Simulation summary

* amorphous In-Ga-Zn oxide (In:Ga:Zn = 2:1:1), Ga atom (bonded to 4 O; 3.70 Å from the defect) at an O vacancy (charge 0; the missing O was bonded to 1 In, 1 Ga and 1 Zn; nearest metals Ga at 1.5 Å, In at 1.9 Å, Zn at 2.5 Å, Ga at 3.4 Å and Zn at 3.5 Å): r²SCAN (remark: not checked against measurements; a learned potential made the glass; with the core hole its sign may differ) initial-state Ga 1s binding-energy shift (relative to its element's mean in the defect-free film) -0.21 eV, initial-state Ga 1s binding-energy shift (relative to the same atom without the defect) 0.04 eV
* bare molybdenum(110), reaction Mo(CO)6 → Mo(CO)5* + CO* at a full inhibitor layer of CF3COOH (bound by CF3COOH → C2OF3* + O* + ½ H2; 3.9 per nm²), 1.54 nm² cell, gas at 10 Pa: transition-state theory on optB88-vdW//r2SCAN+rVV10 (remark: not checked against measurements; from a constrained structure, not a true saddle; the product can fall back, so it assumes a further step that takes 1 s; with estimated vibrations) log10 of the net rate per site in s⁻¹, ignoring competing reactions (150 °C) -14.0, log10 of the net rate per site in s⁻¹, ignoring competing reactions (250 °C) -14.3, log10 of the net rate per site in s⁻¹, ignoring competing reactions (350 °C) -14.4
* w-Al₀.₇₅Sc₀.₂₅N with 2.08% As on the anion sublattice, stress-free, one quasi-random Al36Sc12N47As cell, single domain: r2SCAN+rVV10 (remark: not checked against measurements) elastic constant C11 324 GPa, elastic constant C12 148 GPa, elastic constant C13 124 GPa, elastic constant C33 252 GPa, elastic constant C44 103 GPa
* β-Ga2O3 [C2/m], C on O's site next to Ge on Ga's site, charge +1, on the O site with 3 Ga at 1.84 to 1.94 Å and the Ga site with 4 O at 1.84 to 1.87 Å, atom: Ga with 5 O at 1.95 to 2.20 Å and 1 C at 2.00 Å, 2.0 Å from the defect: r²SCAN Bader charge of Ga (ground state) 1.84 e, change in the Bader charge of Ga (from the perfect crystal) -0.16 e
* gas-phase dissociation InHMe⁺ → InH + CH3⁺: ωB97M-V//ωB97X-D3(BJ) (remark: not checked against measurements) dissociation energy at 0 K 4.67 eV
* 4H-SiC [P63mc], Sn on Si's site, 4H polytype, hexagonal (h) Si site, neutral, 1e20 defects/cm³, averaged over directions: r2SCAN + T-matrix and Boltzmann transport (remark: this method missed its lab check) lattice thermal conductivity at 300 K (with only the defect's mass change) 169 W/(m K), lattice thermal conductivity at 300 K (with only the defect's force-constant change) 349 W/(m K)
* gas-phase dissociative ionization e⁻ + Zn(allyl)Cl → ZnCl⁺ + allyl + 2 e⁻: PBE0-D3(BJ)//ωB97X-D3(BJ) (remark: not checked against measurements) thermochemical threshold energy at 0 K 11.32 eV
* bond cleavage in gaseous WH₂F₂⁻ yielding WH₂F⁻ and a neutral F atom: ωB97M-V//ωB97X-D3(BJ) (remark: not checked against measurements; a ground state's spin is unsure) dissociation energy at 0 K 5.76 eV